{"compound": "Mo", "space_group": "Im-3m, No. 229", "system": "substitutional Al on the Mo site at an edge dislocation with a ⟨100⟩ Burgers vector, b = ⟨100⟩, ξ ∥ ⟨011⟩, (011) glide plane, defect repeated periodically every 8.9 Å along the line", "method": "r2SCAN on PBEsol geometries", "remark": "this method missed its lab check in other metals", "segregation energy to the dislocation, sign chosen so that positive means attraction [eV]": 0.87}
{"compound": "Si", "space_group": "Fd-3m", "system": "Sb on Si's site at the 90° Shockley partial, Burgers vector 1/6⟨112⟩, line along ⟨110⟩, glide plane (111), core structure: glide set, with the double-period reconstruction, one defect per 15.4 Å of line", "method": "r2SCAN", "remark": "this method missed its lab check", "binding energy to the dislocation in charge state +1 (positive = attractive) [eV]": 0.30}
{"compound": "GaN", "space_group": "P63mc", "system": "interstitial Ni at the threading screw (c-type) dislocation, Burgers vector [0001], line along [0001], lowest core structure found, one defect per 10.4 Å of line", "method": "HSE06 on r2SCAN geometries", "remark": "the same calculation in r2SCAN missed its lab check in Si", "dislocation binding energy for a Fermi level 1.36 eV above the valence band maximum, positive if attractive [eV]": 3.45, "dislocation binding energy for a Fermi level 3.07 eV above the valence band maximum, positive if attractive [eV]": 4.63}
{"compound": "GaAs", "space_group": "F-43m, No. 216", "system": "Mg_Ga at the As core of the perfect 60° dislocation, Burgers vector 1/2⟨110⟩, line along ⟨110⟩, glide plane (111), core structure: glide set, with a 5/7 ring and a single period, one defect per 16.0 Å of line", "method": "r2SCAN", "remark": "this method missed its lab check in Si; includes the potential of a charged line, which depends on the cell", "binding energy to the dislocation in charge state -1 (positive = attractive) [eV]": 0.72}